DFT results

| Compound | Space group | System | Theory | Principal ¹⁴N hyperfine value (smallest in size) [MHz] | Principal ¹⁴N hyperfine value (middle in size) [MHz] | Principal ¹⁴N hyperfine value (largest in size) [MHz] | Core-polarization part of the isotropic ¹⁴N hyperfine coupling [MHz] |
|---|---|---|---|---|---|---|---|
| h-boron nitride | P6₃/mmc, No. 194 | nitrogen on the boron site complexed with boron on the nitrogen site, at the measured lattice, charge +1, spin 1/2, about Cs symmetry, nucleus: N with 3 B at 1.41 to 1.46 Å, 2.92 Å from the atom with the most spin | HSE06 | -0.49 | -0.98 | 8.90 | -3.28 |
| wurtzite AlN | P63mc | Ca on Al's site next to Ca on Al's site, charge -1, spin 1/2, about Cs symmetry, nucleus: N with 2 Al at 1.84 Å and 2 Ca at 2.21 to 2.27 Å, with the most spin | HSE06 | -18.4 | -19.1 | 89.3 | -35.8 |